Computed values

formula  space group  case  functional  largest screened d-shell local moment in the paramagnetic phase [μB]  largest instantaneous d-shell magnetic moment [μB]  quasiparticle mass enhancement
CaPdNiP$_2$  I$\bar{4}$m2  +3.6% [001] uniaxial strain, lateral dimensions fixed  PBEsol+DMFT  0.126  0.982  1.292
SbRh$_3$  Pm$\bar{3}$m  (001) in-plane biaxial strain of -1.2%  PBEsol+DMFT  0.058  1.225  1.161
Ge$_2$NiH$_6$  P$\bar{3}$m1  -  PBEsol+DMFT  0.070  0.936  1.097
Co$_{10}$TiAl  Imm2  -  PBEsol+DMFT  0.594  1.616  1.914